r²SCAN+rVV10 gives Mo(110) deposited on CdCl2(0001), coincidence cell 2 (remark: this method failed a lab check: work of separation) a work per unit area to separate the interface into two free surfaces of 0.840 J m⁻².
r²SCAN+rVV10 predicts that c-BN(110) deposited on InSe(0001) [P6_3/mmc] has a work per unit area to separate the interface into two free surfaces of 0.333 J m⁻², a shortest nearest-neighbour distance across the interface of 3.25 Å and an interface dipole potential of 0.0891 eV.